Task: estimate the DFT (PBE) result for a 2D sheet of ordered W0.5Mo0.5Te2.
Answer: N(E) within ~0.2 eV of E_F 0.189 states/eV per atom

Task: estimate the DFT (PBE) result for AlPtTa3Nb3 (R3, #146).
Answer: N(E) within ~0.2 eV of E_F 1.351 states/eV per atom

Q: What does r2SCAN+rVV10 give for Sn2ZrNbO6 (Pmm2)?
A: The N(E) within ~0.2 eV of E_F is 0.179 states/eV per atom.

Task: estimate the DFT (PBEsol) result for TiNbCu2 (P4mm).
Answer: N(E) within ~0.2 eV of E_F 0.544 states/eV per atom and Fermi velocity averaged over the Fermi surface 3.518 10⁵ m/s

Q: What does DFT (r2SCAN) give for Ru3Ir5 (Amm2) (remark: doubtful: the k-mesh, or the interpolation on it, may be too coarse)?
A: The N(E) within ~0.2 eV of E_F is 0.943 states/eV per atom.

Q: What does DFT-LDA give for Hf2SSe2Te (P3m1) (+1.2% biaxial strain in the (0001) plane)?
A: The N(E) within ~0.2 eV of E_F is 0.174 states/eV per atom.

Q: What does DFT-LDA give for Sc6CoTe2 (P-62m)?
A: The N(E) within ~0.2 eV of E_F is 1.259 states/eV per atom.

Q: What does DFT (r2SCAN) give for Mg3Pd3As4 (P-43m)?
A: The N(E) within ~0.2 eV of E_F is 0.521 states/eV per atom.

Task: estimate the DFT (r2SCAN) result for EuCo2As2 (I4/mmm) (remark: doubtful).
Answer: N(E) within ~0.2 eV of E_F 0.802 states/eV per atom and spin polarisation near the Fermi level 42.96 %

Task: estimate the DFT (PBE) result for Sn2PdAu (P-3m1, #164).
Answer: N(E) within ~0.2 eV of E_F 0.387 states/eV per atom and Fermi velocity averaged over the Fermi surface 9.123 10⁵ m/s

Task: estimate the PW91 result for zinc blende gallium bismide (F-43m, #216).
Answer: N(E) within ~0.2 eV of E_F 0.093 states/eV per atom

Q: What does DFT (PBEsol) give for rubidium graphite (P6/mmm, #191) (+1.5% (0001) biaxial strain)?
A: The N(E) within ~0.2 eV of E_F is 0.234 states/eV per atom, the E_strain is 11.31 meV atom⁻¹ and the avg. in-plane stress (+ = tension) is 9.242 GPa.

Task: estimate the PBE+D3(BJ) result for MoHfS4 (C2/m, #12).
Answer: N(E) within ~0.2 eV of E_F 0.566 states/eV per atom

Task: estimate the r2SCAN+rVV10 result for VSSe (P-6m2, #187) (+1% (0001) biaxial strain).
Answer: N(E) within ~0.2 eV of E_F 0.233 states/eV per atom, spin polarisation near the Fermi level -29.85 % and maximum local spin moment 1.048 μB

Task: estimate the DFT (PBE) result for cubic perovskite BaMoO3 (Pm-3m) (at 4 GPa).
Answer: N(E) within ~0.2 eV of E_F 0.389 states/eV per atom

Task: estimate the revPBE result for ZrZnH6 (R-3m, #166) (remark: doubtful).
Answer: N(E) within ~0.2 eV of E_F 0.051 states/eV per atom

Task: estimate the DFT (r2SCAN) result for TaScGe4 (F222, #22).
Answer: N(E) within ~0.2 eV of E_F 0.325 states/eV per atom

Q: What does DFT (PBEsol) give for ruthenium monoarsenide (P6_3/mmc, #194)?
A: The N(E) within ~0.2 eV of E_F is 0.698 states/eV per atom, the Fermi velocity averaged over the Fermi surface is 4.480 10⁵ m/s and the structural energy difference relative to the Pnma form is 153.3 meV atom⁻¹.

Task: estimate the TPSS result for In2Cu3Ag3 (Pmm2, #25) (ε_[100] = +1%, uniaxial).
Answer: N(E) within ~0.2 eV of E_F 0.283 states/eV per atom

Task: estimate the DFT-LDA result for Sr3Ca3Au2ZnHg (Amm2) (-1.2% biaxial strain in the (001) plane) (remark: doubtful).
Answer: N(E) within ~0.2 eV of E_F 0.553 states/eV per atom

Q: What does revPBE give for Al4Au4ZrBa (P4mm, #99) (under 8 GPa pressure)?
A: The N(E) within ~0.2 eV of E_F is 0.498 states/eV per atom.

Q: What does DFT (PBE) give for Ga3In2PSb4 (R3m, #160) (-3% (10-10) biaxial strain) (remark: doubtful: the k-mesh, or the interpolation on it, may be too coarse)?
A: The N(E) within ~0.2 eV of E_F is 0.083 states/eV per atom.

Task: estimate the revPBE result for NiCoGeSi (P2_1/m, #11).
Answer: N(E) within ~0.2 eV of E_F 0.415 states/eV per atom

Q: What does LAK give for VWN2 (Imm2)?
A: The N(E) within ~0.2 eV of E_F is 0.528 states/eV per atom and the Fermi velocity averaged over the Fermi surface is 3.841 10⁵ m/s.